1. CdMg3S3Te [P3m1]: PBEsol mean electron mass 0.20 m_e
2. Ga2BP3 [Imm2]: r2SCAN mean electron mass 0.34 m_e
3. PbGeCSe [R3m], pressurized to 2 GPa: r2SCAN mean electron mass 0.36 m_e
4. AlB7As8 [Imm2]: PBE+D3(BJ) mean electron mass 0.20 m_e
5. Mg2SnSiN4 [I-4], (001)-plane biaxial strain: -2%: PBE+D3 mean electron mass 0.27 m_e
6. Ag3VO4 [P-1], +3% biaxial strain in the (001) plane: r2SCAN mean electron mass 1.59 m_e
7. CsCu3S2 [P-3m1], -3% uniaxial deformation along [1-100]: PBE+D3+SOC mean electron mass 0.48 m_e
8. Cd2HgF6 [Immm]: LDA mean electron mass 0.34 m_e
9. Pb6S5Se [P-3m1], (0001)-plane biaxial strain: +3%: revPBE mean electron mass 0.17 m_e
10. MgCdZn2O4 [Pm], (001)-plane biaxial strain: +0.8%: LDA mean electron mass 0.14 m_e
11. SnGeSi2O8 [Imm2], (010)-plane biaxial strain: +2%: PBEsol mean electron mass 0.28 m_e
12. LaScAl2O6 [Fm-3m]: RPBE mean electron mass 0.82 m_e